DFT results

We ran DFT-HSE06 on a Si vacancy with 4 N in place of 4 C beside it near the interface of nitrided SiO2 on the polar faces of 4H-SiC (3.2 Å into 4H-SiC from interface 1, Si face (0001) of 4H-SiC against nitrided SiO2) (remark: one site in one model) and found that its total spin magnetisation in charge state 0 is 0.00 μ_B.
When an O vacancy with added H near the interface of monoclinic HfO2(001) on amorphous SiO2 (0.2 Å into the monoclinic HfO2 from interface 1) is calculated with DFT-HSE06 (remark: one site in one model), the total spin magnetisation in charge state -1 is 0.00 μ_B, the nearest-neighbor distance of the H atom, to Hf, charge state -1 is 1.926 Å and the net atomic charge on the H atom from IAO population analysis, charge state -1 is -0.30 e.